Mg₅ZnS₂Te₄ (space group Cm, monoclinic) | GGA-PBEsol | volume: 28.5 Å³/atom